1. tetragonal Mn-Pb-Al compound MnPbAl2 [#139], on the lattice of MnGaAl2: HISS calculated bandgap energy 0.00 eV